First-principles data

AgBiNi3Sb2 [Cm], uniaxial [001] strain of -1.5% by PBEsol+DMFT => largest lasting moment of a d shell in the paramagnet 0.041 μB, largest instantaneous moment of a d shell 0.952 μB, mass enhancement of the quasiparticles 1.190
F6InMnV [P312], uniaxial [11-20] strain of -1.2% by PBEsol+DMFT => largest lasting moment of a d shell in the paramagnet 4.913 μB, largest instantaneous moment of a d shell 4.921 μB
Ni4S4Sn [I-42m] by PBEsol+DMFT => largest lasting moment of a d shell in the paramagnet 0.281 μB, largest instantaneous moment of a d shell 1.049 μB, mass enhancement of the quasiparticles 1.731
As4BaFe2O14 [C2/c] by PBEsol+DMFT (remark: not the ground state) => largest lasting moment of a d shell in the paramagnet 4.722 μB, largest instantaneous moment of a d shell 4.749 μB
Sr3FeNb2O9 [P-3m1] by PBEsol+DMFT => largest lasting moment of a d shell in the paramagnet 3.788 μB, largest instantaneous moment of a d shell 3.824 μB
FeNi4 [I4/m] by PBEsol+DMFT => largest lasting moment of a d shell in the paramagnet 2.389 μB, largest instantaneous moment of a d shell 2.665 μB
CuGa4MnSe8 [R3m] by PBEsol+DMFT => largest lasting moment of a d shell in the paramagnet 3.992 μB, largest instantaneous moment of a d shell 4.104 μB
NiAg2Sn3 [P3m1] by PBEsol+DMFT => largest lasting moment of a d shell in the paramagnet 0.076 μB, largest instantaneous moment of a d shell 0.955 μB, mass enhancement of the quasiparticles 1.151
Mo4Ta2W3 [P-3m1] by PBEsol+DMFT => largest lasting moment of a d shell in the paramagnet 0.082 μB, largest instantaneous moment of a d shell 1.715 μB, mass enhancement of the quasiparticles 1.039
Co5Pd3 [Pmm2] by PBEsol+DMFT => largest lasting moment of a d shell in the paramagnet 1.556 μB, largest instantaneous moment of a d shell 1.858 μB, mass enhancement of the quasiparticles 3.522
ZrVS2Se2 [P-6m2], on the lattice of MoVS2Se2 by PBEsol+DMFT => largest lasting moment of a d shell in the paramagnet 0.534 μB, largest instantaneous moment of a d shell 1.835 μB, mass enhancement of the quasiparticles 1.343
BaNdV2O5 [P4/mmm], on the lattice of BaNdMn2O5 by PBEsol+DMFT => largest lasting moment of a d shell in the paramagnet 1.567 μB, largest instantaneous moment of a d shell 2.125 μB, mass enhancement of the quasiparticles 3.321
AlFe5Mn2 [I4/mmm] by PBEsol+DMFT => largest lasting moment of a d shell in the paramagnet 2.252 μB, largest instantaneous moment of a d shell 2.559 μB
Al5Cu4Mn [P4/mmm] by PBEsol+DMFT => largest lasting moment of a d shell in the paramagnet 1.048 μB, largest instantaneous moment of a d shell 2.078 μB, mass enhancement of the quasiparticles 1.972
CuFO2 [C222_1] by PBEsol+DMFT => largest lasting moment of a d shell in the paramagnet 0.111 μB, largest instantaneous moment of a d shell 0.917 μB, mass enhancement of the quasiparticles 1.498
C10H8Cl2CuI2N2 [P-1], +0.5% uniaxial strain along [100] by PBEsol+DMFT => largest lasting moment of a d shell in the paramagnet 0.711 μB, largest instantaneous moment of a d shell 0.861 μB
Na2PdS2 [Cmc2_1] by PBEsol+DMFT => largest lasting moment of a d shell in the paramagnet 0.000 μB, largest instantaneous moment of a d shell 0.786 μB
Al6CoLa [P4/mmm], same cell size and shape as LaCoGa6 by PBEsol+DMFT => largest lasting moment of a d shell in the paramagnet 0.160 μB, largest instantaneous moment of a d shell 1.308 μB, mass enhancement of the quasiparticles 1.148
Ni2AlB2 [Cmmm] by PBEsol+DMFT => largest lasting moment of a d shell in the paramagnet 0.034 μB, largest instantaneous moment of a d shell 1.013 μB, mass enhancement of the quasiparticles 1.110
CoNiSn [P-62m] by PBEsol+DMFT => largest lasting moment of a d shell in the paramagnet 0.525 μB, largest instantaneous moment of a d shell 1.479 μB, mass enhancement of the quasiparticles 1.832
Al3CoW2 [R-3m] by PBEsol+DMFT => largest lasting moment of a d shell in the paramagnet 0.089 μB, largest instantaneous moment of a d shell 1.343 μB, mass enhancement of the quasiparticles 1.169
CoFe2Mn3 [P2/m], under 4 GPa by PBEsol+DMFT => largest lasting moment of a d shell in the paramagnet 0.804 μB, largest instantaneous moment of a d shell 2.176 μB, mass enhancement of the quasiparticles 1.800
Au2Co2GaSb [P-6m2] by PBEsol+DMFT => largest lasting moment of a d shell in the paramagnet 0.367 μB, largest instantaneous moment of a d shell 1.417 μB, mass enhancement of the quasiparticles 1.549
HfS8Sn2V [P3m1], biaxially strained by +1% in the (0001) plane by PBEsol+DMFT => largest lasting moment of a d shell in the paramagnet 1.082 μB, largest instantaneous moment of a d shell 1.946 μB, mass enhancement of the quasiparticles 2.018